Simulation summary

Q: What does r2SCAN give for Ag₃C₄N₄NaS₄ (P1) (remark: doubtful)?
A: The mean electron effective mass is 1.95 m_e.

Task: estimate the PBEsol result for BaGa₄O₈Pb (Pm).
Answer: mean electron effective mass 0.47 m_e

Q: What does PBEsol give for ordered MgSe₀.₁₂₅Te₀.₈₇₅ (Pmm2)?
A: The mean electron effective mass is 0.19 m_e.

Q: What does HSE06 give for Hg₂Mg₄S₃Se₃ (P3m1)?
A: The mean electron effective mass is 0.18 m_e.

Task: estimate the r2SCAN+rVV10 result for CdMg7S6Se2 (P3m1).
Answer: mean electron effective mass 0.32 m_e

Q: What does HSE06 give for Ge₂LuO₇Sc (C2)?
A: The mean electron effective mass is 0.44 m_e.

Q: What does GLLB-SC give for CaPbSnSrTe₄ (P2/m) (+2% uniaxial strain along [010])?
A: The mean electron effective mass is 0.24 m_e.

Q: What does PBEsol give for Be₅Hg₂S₇ (I4̄m2)?
A: The mean electron effective mass is 0.31 m_e.

Task: estimate the r2SCAN result for LiAgIn2Se4 (I-4).
Answer: mean electron effective mass 0.16 m_e

Task: estimate the PBEsol result for AgK₅O₂Te (P4/mmm).
Answer: mean electron effective mass 0.55 m_e

Q: What does rVV10 give for C₅FeSe₅ (C2/c)?
A: The mean electron effective mass is 2.78 m_e.

Q: What does r2SCAN+D3(BJ) give for OSn (Pmn2₁) (+4.5% shear strain between [100] and [001])?
A: The mean electron effective mass is 0.35 m_e.